| Formula | Case | Functional | Remark | H binding energy (positive if bound) relative to interstitial H 5.8 Å into Al<sub>0.25</sub>Ga<sub>0.75</sub>N, Fermi level at the Al<sub>0.25</sub>Ga<sub>0.75</sub>N VBM [eV] |
|---|---|---|---|---|
| V_Ga-H complex near the interface of Si<sub>3</sub>N<sub>4</sub> on polar Al<sub>0.25</sub>Ga<sub>0.75</sub>N faces | 3.2 Å into Al<sub>0.25</sub>Ga<sub>0.75</sub>N from its metal-face (0001) plane, which forms interface 1 with Si<sub>3</sub>N<sub>4</sub> | HSE06 | one site in one model; the defect moves or rebonds away from this site; includes a wider rearrangement of the stack; not checked against measurements | 0.63 |